Computed values

According to DFT-PBEsol, the Σ3 (112)[1-10] symmetric tilt grain boundary in bcc Mo (tension ⊥ GB, T = 0 K, fixed lateral cell, 20-site bicrystal, min. width 2.7 Å, GB–GB distance 13 Å, E$_{cut}$ 450 eV, ε vs. clean bicrystal length, tension > 0) has an axial stress at an applied strain of 0% of 0.2 GPa, an axial stress at an applied strain of 3% of 11.7 GPa, an axial stress at an applied strain of 6% of 20.6 GPa, an axial stress at an applied strain of 9% of 27.3 GPa, an axial stress at an applied strain of 12% of 32.6 GPa and an axial stress at an applied strain of 15% of 36.5 GPa.